Calculated properties

Mn on the Si site in sinoite (Si₂N₂O) (charge -2, spin 5/2, about C1 symmetry, nucleus: Mn with 1 O at 1.92 Å and 3 N at 1.99 to 2.02 Å, part of the defect and with the most spin) was studied in HSE06 (remark: transition-metal guests' couplings missed their lab check; the orbital term is left out, and may be large), where its smallest-magnitude principal value of the ⁵⁵Mn hyperfine tensor equals -117 MHz, its ⁵⁵Mn principal hyperfine coupling constant of intermediate magnitude equals -120 MHz, its largest-magnitude principal value of the ⁵⁵Mn hyperfine tensor equals -120 MHz and its core contribution to the isotropic hyperfine coupling A_iso(⁵⁵Mn) equals -225 MHz.

The complex formed by Mn on the Ga site and Zn on the Ga site in GaN (charge 0, spin 3/2, about Cs symmetry, nucleus: Mn with 4 N at 1.81 to 1.94 Å, part of the defect and with the most spin) was studied in HSE06 (remark: transition-metal guests' couplings missed their lab check; the orbital term is left out, and may be large), where its smallest-magnitude principal value of the ⁵⁵Mn hyperfine tensor equals -33.4 MHz, its ⁵⁵Mn principal hyperfine coupling constant of intermediate magnitude equals -67.8 MHz, its largest-magnitude principal value of the ⁵⁵Mn hyperfine tensor equals -173 MHz and its core contribution to the isotropic hyperfine coupling A_iso(⁵⁵Mn) equals -255 MHz.

Mn on Si's site in 3C-SiC (space group F-43m) (3C polytype, charge -2, spin 5/2, about Td symmetry, nucleus: Mn with 4 C at 2.06 Å, part of the defect and with the most spin) was studied in HSE06 (remark: transition-metal guests' couplings missed their lab check; the orbital term is left out, and may be large), where its smallest-magnitude principal value of the ⁵⁵Mn hyperfine tensor equals -73.8 MHz, its ⁵⁵Mn principal hyperfine coupling constant of intermediate magnitude equals -73.8 MHz, its largest-magnitude principal value of the ⁵⁵Mn hyperfine tensor equals -73.8 MHz and its core contribution to the isotropic hyperfine coupling A_iso(⁵⁵Mn) equals -205 MHz.